Calculated properties

r²SCAN gives BeCu2SiS4 (space group I-42m, #121) (remark: signs depend on the cell's orientation) a frequency-doubling coefficient d14 of -5.85 pm/V. r²SCAN gives LaCaPTe (space group R3m, #160) (remark: signs depend on the cell's orientation) a frequency-doubling coefficient d33 of -23.1 pm/V, a frequency-doubling coefficient d22 of -4.97 pm/V and a frequency-doubling coefficient d31 of -2.06 pm/V. r²SCAN predicts that BaCa(BO3)F (BCBF) (space group Cm, #8) (remark: signs depend on the cell's orientation) has a frequency-doubling coefficient d32 of -0.95 pm/V, a frequency-doubling coefficient d31 of 0.94 pm/V, a frequency-doubling coefficient d11 of 0.22 pm/V, a frequency-doubling coefficient d13 of -0.14 pm/V, a frequency-doubling coefficient d12 of -0.13 pm/V and a frequency-doubling coefficient d33 of 0.04 pm/V. r²SCAN gives SnHfGe2O7 (space group C2, #5) (remark: signs depend on the cell's orientation) a frequency-doubling coefficient d22 of 5.30 pm/V, a frequency-doubling coefficient d23 of 1.15 pm/V, a frequency-doubling coefficient d16 of -0.75 pm/V and a frequency-doubling coefficient d14 of -0.53 pm/V. r²SCAN predicts that InPS4 (space group I-4) (remark: signs depend on the cell's orientation) has a frequency-doubling coefficient d31 of -20.2 pm/V and a frequency-doubling coefficient d14 of -19.8 pm/V. r²SCAN predicts that Cd7ZnTe8 (space group F-43m) (remark: signs depend on the cell's orientation) has a frequency-doubling coefficient d14 of -67.0 pm/V. r²SCAN predicts that AlMgLiF6 (space group P321, #150) (remark: signs depend on the cell's orientation) has a frequency-doubling coefficient d11 of 0.01 pm/V. r²SCAN predicts that Nb2O5 (niobium pentoxide) (space group P212121, #19) (remark: signs depend on the cell's orientation) has a frequency-doubling coefficient d14 of 0.61 pm/V. r²SCAN gives ZnBaTe2O7 (space group Ama2, #40) (remark: signs depend on the cell's orientation) a frequency-doubling coefficient d33 of 6.88 pm/V, a frequency-doubling coefficient d31 of -1.84 pm/V and a frequency-doubling coefficient d32 of -1.19 pm/V. r²SCAN predicts that Sn3Mg2O8 (space group P63mc, #186) (remark: signs depend on the cell's orientation) has a frequency-doubling coefficient d33 of -1.56 pm/V and a frequency-doubling coefficient d31 of 0.00 pm/V. r²SCAN gives Pb2K2O3 (space group I213, #199) (remark: signs depend on the cell's orientation) a frequency-doubling coefficient d14 of -0.92 pm/V. r²SCAN gives BPSe4 (space group I-4) (remark: signs depend on the cell's orientation) a frequency-doubling coefficient d14 of 44.2 pm/V and a frequency-doubling coefficient d31 of 21.5 pm/V. r²SCAN gives Na2PtF6 (space group P321) (remark: signs depend on the cell's orientation) a frequency-doubling coefficient d11 of -0.01 pm/V. r²SCAN gives BaBePO4F (space group Cc, #9) (remark: signs depend on the cell's orientation) a frequency-doubling coefficient d12 of 1.19 pm/V, a frequency-doubling coefficient d33 of 1.03 pm/V, a frequency-doubling coefficient d13 of -0.85 pm/V, a frequency-doubling coefficient d32 of -0.63 pm/V, a frequency-doubling coefficient d31 of -0.53 pm/V and a frequency-doubling coefficient d11 of 0.17 pm/V. r²SCAN predicts that 21R-silicon carbide (remark: signs depend on the cell's orientation) has a frequency-doubling coefficient d33 of 10.9 pm/V, a frequency-doubling coefficient d31 of -5.69 pm/V and a frequency-doubling coefficient d22 of 1.13 pm/V. r²SCAN predicts that brownmillerite dicalcium aluminate (remark: signs depend on the cell's orientation) has a frequency-doubling coefficient d33 of 0.41 pm/V, a frequency-doubling coefficient d32 of -0.22 pm/V and a frequency-doubling coefficient d31 of -0.16 pm/V.